DFT results

Compound; Space group; Case; Functional; Remark; Result
solid C2H8ClNOSi (SMILES C[N+]1(C)O[SiH2-]1Cl); -; molecular solid crystallizing in P1̄, primitive cell containing 2 formula units; r²SCAN-D4//rev-vdW-DF2; "the same calculation in rev-vdW-DF2 missed its lab check on differences between like compounds; the molecule's bonding changes as it leaves the crystal"; "electronic sublimation energy (no vibrational corrections) 63.4 kJ/mol; sublimation enthalpy ΔH_sub at 298 K 57.8 kJ/mol; dispersion component (D4) of the static energy of sublimation 31.0 kJ/mol"
isolated neutral Sn–Hf atom pair; -; lowest state identified, atoms colliding head-on, vs. initial relative kinetic energy; scalar-relativistic ωB97M-V; "not checked against measurements; lacks spin-orbit coupling, which matters here"; "closest-approach distance at 1 eV 2.091 Å; closest-approach distance at 3 eV 1.982 Å; closest-approach distance at 10 eV 1.778 Å; closest-approach distance at 30 eV 1.533 Å; closest-approach distance at 100 eV 1.240 Å"
the fcc Cu(111) / fcc Ir(111) junction; -; listed from the bottom up, coherent, strained by up to 3.8%, close-packed rows parallel; DFT-PBEsol; "the same calculation in r2SCAN missed its lab check; an idealized interface"; work of adhesion between the lower Cu and the upper Ir 4.00 J/m^2
hydroxylated bixbyite In2O3(111), with 3.4 bridging OH per nm², after replacing 0.6 OH per nm² by F; -; 1.78 nm² cell; rev-vdW-DF2//r²SCAN+rVV10; -; vacuum level shift relative to the unmodified surface, referenced to the electrostatic potential deep in the slab 0.25 eV
splitting of a C6 chain into CCCC and C2 (all adsorbed) on the (321) face of molybdenum; -; chain-C6: a chain of bare carbon atoms; r²SCAN+rVV10//rev-vdW-DF2; "the same calculation in rev-vdW-DF2 missed its lab check; further bonds break past the saddle"; activation energy (E_a) relative to the adsorbed reactant state 0.46 eV
In-Ga-Zn oxide (amorphous, 1:1:2 metal atomic ratio); -; "Ga atom (bonded to 4 O; 3.90 Å from the defect) at interstitial H (charge -1; as H on metal; nearest metals Zn at 1.7 Å, In at 1.9 Å, Zn at 2.7 Å, Ga at 2.9 Å and Zn at 3.4 Å)"; LAK on r²SCAN geometries; "such values missed their lab check; a learned potential made the glass; usually not the lowest form at this charge; includes a lasting rearrangement of the glass"; ⁷¹Ga quadrupolar coupling constant C_Q 14.7 MHz
W (110), bare; -; "reaction [S]* + HfCp2Me2 → Me* + [S]Hf(C5H5)2Me* (HfCp2Me2 = bis(cyclopentadienyl)dimethylhafnium) at a full inhibitor layer of butanethiol (bound by BuSH → C4H9* + S* + ½ H2; 2.7 per nm²), slab cell with a surface area of 1.48 nm²"; r²SCAN+rVV10; not checked against measurements; adsorbed-product state energy with respect to the isolated reactants 0.80 eV
sapphire (alumina); -; point defect La_Al; r²SCAN with HSE06 band edges + a polaron self-interaction correction; such peaks were too low in GaN; peak emission energy E_em for electron capture at charge +1 (if radiative) 5.13 eV
(0001)-oriented β-Si₃N₄ with surface concentrations of 6.0 × 10¹⁴ NH₂/cm² and 6.0 × 10¹⁴ NH/cm²; -; "surface N atom (bonded to 2 Si, and to Hf of the adsorbate; 1.5 Å below the adsorbate-free surface's top heavy atom) beside the adsorbed product of the step N-HfCl2(NH2)* + NH3 → N-HfCl(NH2)2* + HCl (earlier: HfCl4 binds at N-H and loses Cl as HCl, then NH3 replaces the grafted group's Cl with NH2, releasing HCl), areal coverage of 0.67 per square nanometer"; HSE06 ΔSCF on r²SCAN+rVV10 geometries; "its lab check passed, but had no case like this; the product may have lower forms"; "N 1s BE (vs. E_vac of the adsorbate-free surface, one-point calibration to experiment) 399.64 eV; E_B(N 1s) − E_B(substrate N 1s) -0.80 eV"
H2O impurity (one molecule, intact or as two OH) in amorphous 2:1:1 In-Ga-Zn oxide; -; at a site beside a void where it rests at charge 0 as two hydroxyls, with O bonded to Ga at 1.99 Å, In at 2.17 Å, In at 2.49 Å, and O bonded to In at 2.04 Å, In at 2.15 Å; HISS; "a learned potential made the glass; not checked against measurements, and a related check on crystals missed; one site in one model"; energy change on splitting the molecule into two hydroxyl groups -0.69 eV
SnF₂(NH₂)⁺ + F + 2e⁻ channel in electron ionization of gaseous SnF₃(NH₂); -; -; CCSD(T)//ωB97X-D3(BJ); "not checked against measurements; a structure keeps a stray imaginary mode"; thermochemical reaction threshold ΔE(0 K) 13.53 eV
gaseous IrCl3; -; -; ωB97X-D3(BJ); -; net dipole moment 1.08 D
diamond cubic Si; Fd-3m; N on Si's site next to interstitial F, charge 0, C1 but nearly Cs symmetry, atom: the defect's F, with 1 Si as neighbours; DFT-r2SCAN; -; "maximum eigenvalue of the atom's 3×3 on-site Hessian block (all other atoms frozen) 34.0 eV/Å²; intermediate principal value of the onsite force-constant tensor Φ_ii (all other atoms clamped) 0.95 eV/Å²; smallest eigenvalue of the on-site force-constant matrix with all other atoms held fixed 0.77 eV/Å²"
amorphous TiO₂ with 4.1 OH/nm²; -; "reaction [C4H9S]* + MoCl5 → Cl* + [C4H9S]MoCl4 at a full inhibitor layer of butanethiol (bound by BuSH + OH* → C4H9S* + H2O; 2.7 per nm²), less one molecule per cell,, surface cell area 1.46 nm², p = 10 Pa"; transition-state theory on r²SCAN+rVV10; "not checked against measurements; from a constrained structure, not a true saddle; one patch of a glass that a learned potential made; the products lie above the transition state; with estimated vibrations"; "Arrhenius activation energy of the reaction from the adsorbed state at 400 °C 0.42 eV; log₁₀ of the Arrhenius prefactor for the surface reaction starting from the adsorbed state, in s⁻¹, at 400 °C 13.2; log10 of the forward rate constant from the adsorbed state (s⁻¹) at 400 °C 10.1; log10 of the reaction probability at 400 °C 0.0"
a free-standing (100) film of 6 cation layers cut from monoclinic (P21/c) HfO2; -; with 2 × (O replaced by 2 F) on each face per 27 Å² cell; r²SCAN on r²SCAN+rVV10 geometries; not checked against measurements; "γ_surf (mean of both faces, relative to the crystal and free HF and H2O at 0 K) -0.97 J/m^2; excess energy over the bulk monoclinic (P21/c) polymorph and free HF and H₂O molecules at 0 K -274.0 meV per cation; substitution energy per O replaced with 2 F, relative to the clean slab, with HF as reactant and H₂O as by-product (negative if exothermic) -2.490 eV; magnitude of the vacuum-level step across the film 0.00 eV"
amorphous In-Ga oxide (In:Ga = 1:1); -; "O atom (neighbours Ga at 1.85 Å (which has 4 O), Ga at 1.89 Å (4 O), In at 2.06 Å (4 O); 2.78 Å from the defect) at an O vacancy (charge +1; the missing O was bonded to 2 In and 1 Ga; nearest metals Ga at 2.0 Å, In at 2.1 Å, In at 2.2 Å, Ga at 3.7 Å and In at 3.7 Å)"; LAK on r²SCAN geometries; "not checked against measurements; a learned potential made the glass; this form is never the stable one in HSE06"; "isotropic hyperfine interaction constant of the ¹⁷O nucleus -57.6 MHz; ¹⁷O hyperfine tensor eigenvalue closest to zero -49.9 MHz; intermediate-magnitude principal value of the ¹⁷O hyperfine tensor -50.1 MHz; largest-magnitude principal value of the ¹⁷O hyperfine tensor -72.9 MHz"